First-principles data

[DFT-r2SCAN] hexagonal SnHf2B2 in P-6m2, No. 187: intrinsic resistivity at 300 K = 8 μΩ-cm
[r2SCAN with independent particles and HSE06's gap, at 589 nm] Hg3TiGeF10 in P21: Δn at 589 nm (for hν < direct E_g) = 0.492, refractive index n at 589 nm (below the direct band gap) = 1.95
[DFT-r2SCAN] cubic CsB6 in Pm-3m, No. 221: theoretical band gap E_g = 0.0 eV
[r2SCAN+rVV10] orthorhombic ZnSrSi2 in Cmcm, No. 63: total magnetic moment per atom = 0.0 μ_B/atom
[r2SCAN+rVV10] triclinic LiAs3O4Cl2 in P1, No. 1: theoretical band gap volume deformation potential = 2.07 eV, dE_g/dP = -63.8 meV per GPa, theoretical change in the minimum direct gap per unit volumetric strain = 2.07 eV
[r2SCAN, from the optical spectrum] ThAl2C2 in P-3m1, wavelength: 633, thickness: 10: free-carrier plasma energy = 3.42 eV
[DFT-r2SCAN] L12 Cu3Pd in Pm-3m, No. 221: ΔE_f = -0.1 eV atom⁻¹
[r2SCAN+rVV10] monoclinic ThTe2I2 in C2/m, No. 12: effective hole mass m_h* along the direction of largest mass = 39.85 m_e, vertical energy spacing from the valence band edge to the next band below = 0.42 eV, minimum CB to CB+1 separation ΔE_min around the CBM = 0.66 eV, minimum splitting between the top two valence bands near the VBM = 0.25 eV, larger of the average electron and hole effective masses = 1.44 m_e, electron–hole directional contrast = 22.6
[DFT-r2SCAN] tetragonal YOI in P4/nmm, No. 129: average volume per atom = 25 Å^3/atom
[DFT-r2SCAN] trigonal Tc2ReTa3 in P-3m1, No. 164: total magnetic moment per atom = 0.0 μ_B/atom
[r2SCAN+rVV10] tetragonal Nb2Te in P4/nmm, No. 129: crystallographic density D_x = 8.03 g/cm^3, signed distance to the hull of all other phases (positive above) = 3 meV/atom, cohesive energy (E_coh) = 5.70 eV atom⁻¹, electronic density of states at the Fermi level N(E_F) = 0.74 per eV per atom
[DFT-r2SCAN] monoclinic Sn3In5 in P21/m, No. 11: average volume per atom = 32 Å^3/atom
[DFT-r2SCAN] orthorhombic Li2GeS3 in Imm2, No. 44: total magnetic moment per atom = 0.0 μ_B/atom
[DFT-r2SCAN] OsTe2 in Pnnm: coherence fraction κ_C/(κ_P + κ_C) at room temperature from r2SCAN BTE calculations = 0.0 %, lattice thermal conductivity anisotropy κ_max/κ_min at room temperature (r2SCAN) = 1.6, lattice thermal conductivity along the least conductive direction at room temperature (r2SCAN) = 24.44 W/mK, mode-averaged phonon linewidth normalized by frequency at room temperature with the r2SCAN meta-GGA = 0.2 %, lattice thermal conductivity along the most conductive direction at room temperature (BTE, r2SCAN) = 38.88 W/mK, Λ_50 at room temperature (phonon BTE, r2SCAN) = 85.2 nm
[r2SCAN+rVV10] tetragonal CuNaTe in P4/nmm, No. 129: min ω_opt(Γ) = -26 cm⁻¹, top of the phonon spectrum at Γ with the LO–TO correction applied = 188 cm⁻¹
[DFT-HSE06] orthorhombic AlBe2AsSe2 in Pmn21, No. 31: theoretical band gap E_g = 2.0 eV
[r2SCAN+rVV10] rhombohedral Zn4TeCl6 in R3, No. 146: average volume per atom = 27 Å^3/atom
[r2SCAN+rVV10] delafossite ScAgO2: ΔE_f = -2.5 eV atom⁻¹
[DFT-r2SCAN] triclinic Al2BaTeI6 in P1, No. 1: crystallographic density D_x = 4.06 g/cm^3, signed distance to the hull of all other phases (positive above) = 24 meV/atom, cohesive energy (E_coh) = 3.04 eV atom⁻¹
[DFT-HSE06] tetragonal AlInHgS4 in I-4, No. 82: ΔE_f = -0.8 eV atom⁻¹
[r2SCAN+rVV10] NbPd2 in Immm: transport spin polarization (negative if minority spins dominate) = 0.0 %, rms group velocity of electrons at the Fermi energy = 6.17 10⁵ m/s, smallest principal value of the plasma frequency tensor = 4.50 eV, ρλ product = 8.4 10⁻¹⁶ Ω m², best-axis ρλ product = 6.0 10⁻¹⁶ Ω m², resistivity × electron MFP, worst axis = 15.5 10⁻¹⁶ Ω m²
[DFT-r2SCAN] fluorite-type Al2Cu in Fm-3m, No. 225: total magnetic moment per atom = 0.0 μ_B/atom
[r2SCAN, of the electrons alone, at long wavelengths] tetragonal ZrBa2Se4 in I4/mmm, No. 139: double refraction = 0.222, refractive index (RI) = 2.766
[r2SCAN, from the optical spectrum] tetragonal NbTa2 in I4/mmm, No. 139, wavelength: 885, thickness: 10: free-carrier plasma energy = 8.31 eV